Calculated properties

crystal  space group  system  functional  remark  formation enthalpy [eV]
trigonal Si2CGe  P3m1  neutral missing carbon atom, 36-atom supercell, referenced to the pure elements  DFT (PBEsol)  doubtful  -2.64
hexagonal ZrN  P6_3/mmc  neutral missing nitrogen atom, in the nitrogen-rich limit, using a cell of 36 atoms  DFT-LDA  -  4.07
L12 YPt3  Pm-3m  neutral Y vacancy, 32-atom cell, Pt-rich  PET-OMat-S (machine-learned potential)  -  1.38
TaWSSe3  P3m1  neutral Cu interstitial, 24-atom cell, from the pure elements  PBE+D3(BJ)  -  0.59
CaNi4PbSi2  P-6m2  neutral Pb vacancy, 32-atom cell, from the pure elements  DFT (PBEsol)  -  1.89
trigonal GaIn5N6  P3m1  neutral missing indium atom (site 2 of 5), 36-atom supercell, referenced to the pure elements  DFT (PBE)  -  5.99
tetragonal Ta3CaSr2O9  P4/mmm  neutral missing tantalum atom (site 1 of 2), 30-atom supercell, referenced to the pure elements  MACE-MPA-0 (machine-learned potential)  -  0.56
monoclinic ordered W0.75Mo0.25Si2  P2/m  neutral missing tungsten atom (site 2 of 2), 24-atom supercell, referenced to the pure elements  DFT (PBEsol)  -  3.26